Calculated properties

We ran r2SCAN ΔSCF on the metal atom (of those within 4 Å) whose 1s level changes most at an O vacancy (charge +2) in In-Zn-O in the amorphous phase (In:Zn at. ratio 1:2) (remark: not checked against measurements; a learned potential made the glass; without the cell's charged background, about 0.2 eV higher per unit of positive charge; some sites include a lasting rearrangement of the glass) and found that its core-level Zn 2p binding-energy shift (relative to its element's mean in the defect-free film, mean over 22 sites where that is Zn) is 0.67 eV, its core-level Zn 2p binding-energy shift (relative to its element's mean in the defect-free film, lowest of 22 sites where that is Zn) is -0.18 eV, its core-level Zn 2p binding-energy shift (relative to its element's mean in the defect-free film, highest of 22 sites where that is Zn) is 1.27 eV, its core-level Zn 2p binding-energy shift (relative to its element's mean in the defect-free film, mean over the 15 sites where it's bonded to 3 O) is 0.85 eV and its core-level Zn 2p binding-energy shift (relative to its element's mean in the defect-free film, mean over the 7 sites where it's bonded to 4 O) is 0.29 eV.
When a Zn atom (neighbours O at 1.83, 1.86 and 1.90 Å; nearest metal Ga at 3.10 Å; 2.39 Å from the defect) at an O vacancy (charge +2; the missing O was bonded to 1 In, 1 Ga and 1 Zn; nearest metals Zn at 2.4 Å, Ga at 2.8 Å, In at 2.9 Å, Ga at 3.1 Å and Ga at 3.2 Å) in amorphous 1:2:1 indium-gallium-zinc oxide is calculated with LAK ΔSCF on r2SCAN geometries (remark: not checked against measurements; a learned potential made the glass; without the cell's charged background, about 0.2 eV higher per unit of positive charge), the core-level Zn 2p binding-energy shift (relative to its element's mean in the defect-free film) is 0.83 eV.
When a Zn atom (neighbours O at 1.88, 1.89 and 1.95 Å; nearest metal Ga at 2.95 Å; 2.3 Å from the defect) at an O vacancy (charge +2; the missing O was bonded to 1 Ga and 3 Zn; nearest metals Zn at 2.2 Å, Zn at 2.3 Å, Zn at 2.3 Å, Ga at 2.7 Å and Zn at 3.2 Å) in amorphous 1:1:2 indium-gallium-zinc oxide is calculated with HSE06 ΔSCF on r2SCAN geometries (remark: not checked against measurements; a learned potential made the glass; without the cell's charged background, about 0.2 eV higher per unit of positive charge), the core-level Zn 2p binding-energy shift (relative to its element's mean in the defect-free film) is 1.01 eV.
We ran LAK ΔSCF on r2SCAN geometries on a Zn atom (neighbours O at 1.90, 1.99 and 2.00 Å; H at 1.68 Å; nearest metal Zn at 2.56 Å; 1.68 Å from the defect) at interstitial H (charge -1; as H on metal; nearest metals Zn at 1.7 Å, Zn at 1.7 Å, Zn at 2.6 Å, Ga at 2.7 Å and Zn at 2.7 Å) in Ga-Zn-O in the amorphous phase (Ga:Zn at. ratio 1:2) (remark: not checked against measurements; a learned potential made the glass; usually not the lowest form at this charge; without the cell's charged background, about 0.2 eV higher per unit of positive charge) and found that its core-level Zn 2p binding-energy shift (relative to its element's mean in the defect-free film) is 0.04 eV.
When a Zn atom (bonded to 3 O at 1.97 to 2.06 Å and 1 Zn at 2.79 Å; 1.8 Å from the defect's centre; 5.6 Å into the amorphous InGaZn4O7 from the interface) at an O vacancy (charge 0; 5.5 Å into the amorphous InGaZn4O7 from the interface) in a stack of amorphous HfO2/amorphous InGaZn4O7 heterostructure is calculated with r2SCAN ΔSCF on HSE06 geometries (remark: atoms' shifts narrowly missed their lab check; one small model of the interface), the core-level Zn 2p binding-energy shift (relative to the same atom without the defect) is 0.06 eV.
We ran HSE06 ΔSCF on r2SCAN geometries on a selenium divacancy in ZnSe (charge +2, atom: Zn with 2 Zn at 2.57 to 3.28 Å and 2 Se at 2.58 to 2.75 Å, part of the defect) (remark: such values missed their lab check, which had only other elements) and found that its core-level Zn 2p binding-energy shift (relative to the perfect crystal) is 0.78 eV.
When a Zn atom (neighbours O at 1.97, 1.98 and 2.00 Å; H at 1.68 Å; nearest metal Ga at 3.12 Å; 1.68 Å from the defect) at an O vacancy holding one H (charge +1; as H on metal; the missing O was bonded to 1 Ga and 3 Zn; nearest metals Zn at 1.7 Å, Zn at 2.1 Å, Zn at 2.2 Å, Ga at 3.0 Å and Zn at 3.4 Å) in Ga-Zn-O in the amorphous phase (Ga:Zn at. ratio 1:5) is calculated with HSE06 ΔSCF on r2SCAN geometries (remark: not checked against measurements; a learned potential made the glass; without the cell's charged background, about 0.2 eV higher per unit of positive charge), the core-level Zn 2p binding-energy shift (relative to its element's mean in the defect-free film) is 0.26 eV.
When a Zn atom (neighbours O at 1.84, 1.86 and 1.93 Å; nearest metal Zn at 2.73 Å; 2.46 Å from the defect) at an O vacancy (charge +2; the missing O was bonded to 1 In and 3 Zn; nearest metals Zn at 2.0 Å, Zn at 2.2 Å, Zn at 2.5 Å, In at 2.6 Å and In at 3.3 Å) in In-Zn-O in the amorphous phase (In:Zn at. ratio 1:5) is calculated with LAK ΔSCF on r2SCAN geometries (remark: not checked against measurements; a learned potential made the glass; without the cell's charged background, about 0.2 eV higher per unit of positive charge), the core-level Zn 2p binding-energy shift (relative to its element's mean in the defect-free film) is 0.94 eV.
We ran HSE06 ΔSCF on r2SCAN geometries on a metal with a share of the trapped electrons at an O vacancy holding one H (charge -1; with two electrons trapped on metals) in amorphous In-Zn oxide (In:Zn = 2:1) (remark: not checked against measurements; a learned potential made the glass; without the cell's charged background, about 0.2 eV higher per unit of positive charge; most sites may ionize in a larger cell; some sites aren't minima in HSE06; some sites include a lasting rearrangement of the glass; most sites are probably less stable than at charge +1) and found that its core-level Zn 2p binding-energy shift (relative to its element's mean in the defect-free film, mean over 5 sites where that is Zn) is -0.18 eV, its core-level Zn 2p binding-energy shift (relative to its element's mean in the defect-free film, lowest of 5 sites where that is Zn) is -0.53 eV and its core-level Zn 2p binding-energy shift (relative to its element's mean in the defect-free film, highest of 5 sites where that is Zn) is 0.24 eV.
When a Zn atom (with a share of the trapped electrons; neighbours O at 1.92, 1.92 and 2.33 Å; nearest metal Zn at 2.45 Å; 4.58 Å from the defect) at interstitial H (charge -1; as a hydroxyl; nearest metals Zn at 2.4 Å, Ga at 2.4 Å, Zn at 2.5 Å, Zn at 2.6 Å and Ga at 2.6 Å) in amorphous 1:3:6 indium-gallium-zinc oxide is calculated with HSE06 ΔSCF on r2SCAN geometries (remark: not checked against measurements; a learned potential made the glass; metals trap two of the electrons, and in HSE06 such forms are almost never as stable as charge +1; includes a lasting rearrangement of the glass; without the cell's charged background, about 0.2 eV higher per unit of positive charge), the core-level Zn 2p binding-energy shift (relative to its element's mean in the defect-free film) is -0.13 eV.
We ran r2SCAN ΔSCF on a random atom in amorphous 3:2:1 indium-gallium-zinc oxide (defect-free) (remark: not checked against measurements; a learned potential made the glass) and found that its core-level Zn 2p binding-energy shift (relative to its element's mean in the defect-free film, mean over 16 sites) is -0.01 eV, its core-level Zn 2p binding-energy shift (relative to its element's mean in the defect-free film, lowest of 16 sites) is -0.47 eV, its core-level Zn 2p binding-energy shift (relative to its element's mean in the defect-free film, highest of 16 sites) is 0.32 eV, its scatter (1σ) of the core-level Zn 2p binding-energy shift (over 16 sites) is 0.21 eV, its core-level Zn 2p binding-energy shift (relative to its element's mean in the defect-free film, mean over the 9 sites where it's bonded to 4 O) is 0.09 eV and its core-level Zn 2p binding-energy shift (relative to its element's mean in the defect-free film, mean over the 6 sites where it's bonded to 5 O) is -0.17 eV.
When a Zn atom (neighbours O at 1.94 and 2.01 Å; H at 1.61 Å; nearest metal Ga at 2.76 Å; 1.61 Å from the defect) at an O vacancy with one H 2.2 Å away (charge -1; as H on metal; the missing O was bonded to 1 Ga and 2 Zn; the metals nearest to the vacant site are Zn at 1.6 Å, Ga at 1.7 Å, Zn at 1.7 Å, Zn at 2.7 Å and Zn at 3.3 Å) in amorphous InGaZnO4 is calculated with r2SCAN ΔSCF (remark: not checked against measurements; a learned potential made the glass; it may ionize in a larger cell; metals trap two of the electrons, and in HSE06 such forms are almost never as stable as charge +1; without the cell's charged background, about 0.2 eV higher per unit of positive charge), the core-level Zn 2p binding-energy shift (relative to its element's mean in the defect-free film) is -0.02 eV.